Calculated properties

Q: What does PBEsol ΔSCF on r²SCAN+rVV10 geometries give for a surface Cu atom (bonded to 8 Cu, and to N of the adsorbate; 0.1 Å above the adsorbate-free surface's top heavy atom; one of 4 alike) beside adsorbed atomic N on Cu(100) (clean surface) (coverage 0.99 per nm²)?
A: The BE(Cu 2p3/2) relative to the Fermi edge with single-line experimental calibration is 932.60 eV and the ΔBE(Cu 2p3/2) vs. the substrate peak is -0.21 eV.

Q: What does r²SCAN ΔSCF on r²SCAN+rVV10 geometries give for a surface Cu atom (bonded to H and O, and to C of the adsorbate; 0.6 Å below the adsorbate-free surface's top heavy atom) beside reacted AlEt3 (split into C4H10Al (on Cu and O) and C2H5O (with O from the slab, with no bond to the surface)) on bare Cu2O(111) (coverage 0.81 per nm²) (remark: its lab check passed, but had no case like this; another termination may be more stable; the surface is metastable, as it has a lower form; its calibration, in a metal, may not carry over; other products may be lower; less sure for a transition metal in a compound)?
A: The Cu 2p3/2 BE (vs. E_vac of the adsorbate-free surface, one-point calibration to experiment) is 938.01 eV.